oxygen vacancy in amorphous In–Ga–Zn–O (In:Ga:Zn = 3:2:1), realization no. 3 of the 174-atom cell, electron chemical potential at the CBM, atomic reference ½O2 | DFT (r2SCAN) (remark: a learned potential made the glass; not checked against measurements) | formation energy at the most stable site (charge +2): 1.72 eV | formation energy at the most stable site (charge 0): 2.87 eV
an O vacancy in amorphous InGaZnO4 of low density (5.53 g/cm³), mean over samples, Fermi level at the conduction band minimum, against ½O2 | HSE06 (relaxed in HSE06) (remark: a learned potential made the glass; not checked against measurements) | formation energy at the most stable site (charge +2): 2.56 eV | formation energy at the most stable site (charge 0): 2.46 eV